Task: estimate the r²SCAN result for Cr at the (10-12)[1-210] symmetric tilt grain boundary in hcp Ru (substituting on the most open Ru site, one solute atom per 0.69 nm²) (remark: this method missed its lab check).
Answer: segregation energy ΔE_seg from a bulk Ru substitutional site (negative if bound) -0.03 eV